At the r2SCAN+U level, ZrNpSrO₆ [P3̄1c] shows a nearest-neighbour Np–O distance of 2.07 angstrom, a nearest-neighbour Zr–O distance of 2.11 angstrom and a nearest-neighbour Sr–O distance of 2.56 angstrom. At the r²SCAN level, Al₅NiLa [P4/mmm] shows a nearest-neighbour Ni–Al distance of 2.51 angstrom and a nearest-neighbour La–Al distance of 3.04 angstrom. According to r2SCAN+rVV10, KEu2Cd2Sb3 [Pnma] has a nearest-neighbour Cd–Sb distance of 2.81 angstrom, a nearest-neighbour Eu–Sb distance of 3.26 angstrom and a nearest-neighbour K–Sb distance of 3.38 angstrom. At the r²SCAN level, PuUCa₂P₄ [P2/m] shows a nearest-neighbour U–P distance of 2.76 angstrom, a nearest-neighbour Pu–P distance of 2.83 angstrom and a nearest-neighbour Ca–P distance of 2.94 angstrom.